bct Fe3B, absolute temperature 600 K by r2SCAN meta-GGA (remark: metallic, and in good metals electrons carry most of the heat; the lattice part leaves out scattering by electrons, so may be too high) -> κL 4.9 W/m·K, isotopically pure lattice thermal conductivity 5.0 W/m·K, lattice thermal conductivity including grain-boundary scattering (100 nm grains) 3.9 W/m·K, lattice thermal diffusivity 1.2 mm²/s, isochoric heat capacity per unit volume 4.00 MJ/(m³ K), heat-capacity-weighted relative anharmonic linewidth (% of phonon frequency) 2.1
YHf2F11 [Ibam], at 300 K by r2SCAN meta-GGA -> phononic part of the thermal conductivity for heat flow along the crystallographic a axis 1.7 W/m·K, lattice thermal conductivity along the b axis 1.5 W/m·K, lattice thermal conductivity κl in the c direction 0.98 W/m·K
alpha-AlF3, absolute temperature 300 K by r2SCAN meta-GGA -> κL 21 W/m·K, isotopically pure lattice thermal conductivity 21 W/m·K, lattice thermal conductivity including grain-boundary scattering (100 nm grains) 16 W/m·K, lattice thermal diffusivity 7.2 mm²/s, isochoric heat capacity per unit volume 2.86 MJ/(m³ K), heat-capacity-weighted relative anharmonic linewidth (% of phonon frequency) 1.0 [experimental value: AlF3 (phase not stated): thermal conductivity = 0.31 W/(m K) (cross-plane, 0.194-0.544 um film on sapphire)]
tetragonal Co2B [No. 140], absolute temperature 600 K by r2SCAN meta-GGA (remark: metallic, and in good metals electrons carry most of the heat; by PBEsol, their part is 49 W/(m K) at 300 K; the lattice part leaves out scattering by electrons, so may be too high) -> phononic part of the thermal conductivity for heat flow along the crystallographic a axis 6.9 W/m·K, lattice thermal conductivity along the b axis 6.9 W/m·K, lattice thermal conductivity κl in the c direction 6.7 W/m·K
triclinic Co2GeO3 [No. 2], absolute temperature 600 K by r2SCAN+U -> phononic part of the thermal conductivity for heat flow along the crystallographic a axis 2.5 W/m·K, lattice thermal conductivity along the b axis 1.9 W/m·K, lattice thermal conductivity κl in the c direction 2.8 W/m·K
monoclinic CaSn2F6 [No. 15], absolute temperature 300 K by r2SCAN meta-GGA -> phononic part of the thermal conductivity for heat flow along the crystallographic a axis 1.4 W/m·K, lattice thermal conductivity along the b axis 1.2 W/m·K, lattice thermal conductivity κl in the c direction 1.4 W/m·K
LiNbO3-type MnTiO3, absolute temperature 600 K by r2SCAN+U -> κL 3.9 W/m·K, isotopically pure lattice thermal conductivity 3.9 W/m·K, lattice thermal conductivity including grain-boundary scattering (100 nm grains) 3.2 W/m·K, lattice thermal diffusivity 1.1 mm²/s, isochoric heat capacity per unit volume 3.59 MJ/(m³ K), heat-capacity-weighted relative anharmonic linewidth (% of phonon frequency) 5.2
hexagonal Lu3(SeO3)4F [No. 173], absolute temperature 300 K by r2SCAN meta-GGA -> κL 1.2 W/m·K, isotopically pure lattice thermal conductivity 1.2 W/m·K, lattice thermal conductivity including grain-boundary scattering (100 nm grains) 1.0 W/m·K, lattice thermal diffusivity 0.56 mm²/s, isochoric heat capacity per unit volume 2.13 MJ/(m³ K), heat-capacity-weighted relative anharmonic linewidth (% of phonon frequency) 3.0
monoclinic MnP2O8 [No. 15], absolute temperature 300 K by r2SCAN+U -> phononic part of the thermal conductivity for heat flow along the crystallographic a axis 13 W/m·K, lattice thermal conductivity along the b axis 7.8 W/m·K, lattice thermal conductivity κl in the c direction 5.8 W/m·K
tetragonal EuIr4In2Ge4 [No. 121], absolute temperature 300 K by r2SCAN meta-GGA -> κL 3.5 W/m·K, isotopically pure lattice thermal conductivity 3.5 W/m·K, lattice thermal conductivity including grain-boundary scattering (100 nm grains) 2.2 W/m·K, lattice thermal diffusivity 1.7 mm²/s, isochoric heat capacity per unit volume 2.06 MJ/(m³ K), heat-capacity-weighted relative anharmonic linewidth (% of phonon frequency) 1.8
hexagonal Mn2Ge [No. 194], absolute temperature 300 K by r2SCAN meta-GGA (remark: metallic, and in good metals electrons carry most of the heat; the lattice part leaves out scattering by electrons, so may be too high) -> phononic part of the thermal conductivity for heat flow along the crystallographic a axis 3.7 W/m·K, lattice thermal conductivity along the b axis 3.7 W/m·K, lattice thermal conductivity κl in the c direction 6.5 W/m·K
trigonal LuCuS2 [No. 156], absolute temperature 600 K by r2SCAN meta-GGA -> phononic part of the thermal conductivity for heat flow along the crystallographic a axis 2.6 W/m·K, lattice thermal conductivity along the b axis 2.6 W/m·K, lattice thermal conductivity κl in the c direction 2.0 W/m·K
zuktamrurite (FeP2), absolute temperature 600 K by r2SCAN meta-GGA -> phononic part of the thermal conductivity for heat flow along the crystallographic a axis 33 W/m·K, lattice thermal conductivity along the b axis 34 W/m·K, lattice thermal conductivity κl in the c direction 39 W/m·K
orthorhombic In2IrO6 [No. 58], absolute temperature 600 K by r2SCAN meta-GGA -> phononic part of the thermal conductivity for heat flow along the crystallographic a axis 2.0 W/m·K, lattice thermal conductivity along the b axis 3.6 W/m·K, lattice thermal conductivity κl in the c direction 3.0 W/m·K
orthorhombic SrY2O4 [No. 63], absolute temperature 600 K by r2SCAN meta-GGA -> phononic part of the thermal conductivity for heat flow along the crystallographic a axis 5.4 W/m·K, lattice thermal conductivity along the b axis 3.6 W/m·K, lattice thermal conductivity κl in the c direction 3.0 W/m·K
mullite-type NdMn2O5, absolute temperature 600 K by r2SCAN+U -> phononic part of the thermal conductivity for heat flow along the crystallographic a axis 4.9 W/m·K, lattice thermal conductivity along the b axis 6.3 W/m·K, lattice thermal conductivity κl in the c direction 7.4 W/m·K